{"formula": "Ag9InSn2", "sg": "P-6m2", "case": "+3% biaxial strain in the (0001) plane", "xc": "GGA-PBEsol", "mean density of states in a window of roughly ±0.4 eV centred on EF [states/eV per atom]": 0.310, "mean in-plane stress (negative in compression) [GPa]": 3.556}
{"formula": "LaAg₇O₁₂", "sg": "Im3̄", "xc": "r2SCAN meta-GGA", "mean density of states in a window of roughly ±0.4 eV centred on EF [states/eV per atom]": 0.309}
{"formula": "ordered NiSi₁.₅Ge₀.₅", "sg": "Pn3̄m", "xc": "MS-PBEl", "mean density of states in a window of roughly ±0.4 eV centred on EF [states/eV per atom]": 0.268}
{"formula": "U4B3C5", "sg": "Pmm2", "case": "+1.2% uniaxial strain along [100]", "xc": "rVV10+SOC", "mean density of states in a window of roughly ±0.4 eV centred on EF [states/eV per atom]": 1.361}
{"formula": "ThBi", "sg": "Pm3̄m", "xc": "r2SCAN-L", "mean density of states in a window of roughly ±0.4 eV centred on EF [states/eV per atom]": 0.946}
{"formula": "TiRhCoTl", "sg": "I4̄m2", "xc": "r2SCAN meta-GGA", "mean density of states in a window of roughly ±0.4 eV centred on EF [states/eV per atom]": 0.373, "maximum site-projected spin moment [μ_B]": 1.558}
{"formula": "Nb4GaC3", "sg": "P63/mmc", "case": "+1.6% biaxial strain in the (0001) plane", "xc": "WC", "mean density of states in a window of roughly ±0.4 eV centred on EF [states/eV per atom]": 0.314}
{"formula": "Ti3NbSe8", "sg": "P-6m2", "xc": "rev-vdW-DF2", "mean density of states in a window of roughly ±0.4 eV centred on EF [states/eV per atom]": 0.647}
{"formula": "W₄Se₆TeS", "sg": "P1", "xc": "rev-vdW-DF2", "mean density of states in a window of roughly ±0.4 eV centred on EF [states/eV per atom]": 0.254}
{"formula": "Ga₂CrTeO₈", "sg": "Cmmm", "xc": "SOGGA11", "mean density of states in a window of roughly ±0.4 eV centred on EF [states/eV per atom]": 0.181, "near-EF spin polarization [%]": 97.53, "maximum site-projected spin moment [μ_B]": 1.983}
{"formula": "Cd₇S₂Se₂Te₃", "sg": "C2/m", "xc": "r2SCAN meta-GGA", "mean density of states in a window of roughly ±0.4 eV centred on EF [states/eV per atom]": 0.180}
{"formula": "MoSn₃Se₈", "sg": "P3m1", "xc": "mTASK", "remark": "doubtful", "mean density of states in a window of roughly ±0.4 eV centred on EF [states/eV per atom]": 0.213}
{"formula": "CoNiAgAl₃", "sg": "I4/mmm", "xc": "DFT-LDA", "mean density of states in a window of roughly ±0.4 eV centred on EF [states/eV per atom]": 0.487}
{"formula": "Mo₂Ti₂S₃Te₅", "sg": "P3m1", "xc": "vdW-DF2", "mean density of states in a window of roughly ±0.4 eV centred on EF [states/eV per atom]": 0.490}
{"formula": "Ni₈Al₂P", "sg": "Immm", "case": "+2.4% uniaxial deformation along [100], cell otherwise fixed", "xc": "GGA-PBEsol", "mean density of states in a window of roughly ±0.4 eV centred on EF [states/eV per atom]": 0.766, "elastic strain energy [meV per atom]": 6.404, "axial stress under uniaxial loading (tensile positive) [GPa]": 7.704}
{"formula": "Ti₄Ni₄GeSi₃", "sg": "Pm", "case": "uniaxially strained by +1% along [100]", "xc": "GGA-PBEsol", "mean density of states in a window of roughly ±0.4 eV centred on EF [states/eV per atom]": 0.534, "elastic strain energy [meV per atom]": 0.860, "axial stress under uniaxial loading (tensile positive) [GPa]": 2.223}